Y$_{3}$Pd$_{8}$Sb$_{4}$ (Fm-3m) / DFT (r2SCAN) / net moment: 0.00 μB/atom
Li$_{2}$CdGeSe$_{4}$ (Pmn2$_{1}$) / DFT (r2SCAN) / net moment: 0.00 μB/atom